{"compound": "polar orthorhombic (Pca21) ZrO2 with Sr on 3.12% of the cation sites and compensating vacancies on 1.56% of the O sites", "system": "(111) film at +3% biaxial strain, one quasi-random Zr31SrO63 cell, uniform polarization reversal with oxygen crossing the cation planes, through Pbcm", "method": "r²SCAN+rVV10", "remark": "not checked against measurements", "polarization switching barrier [meV per formula unit]": 149.6, "energy offset of the reversed-polarization state from the starting state, without dopant migration [meV per formula unit]": -1.9, "spontaneous polarization Ps (half the switched charge along c) [μC/cm2]": 75.0, "projection of the spontaneous electric polarisation onto the film normal [μC/cm2]": 42.1}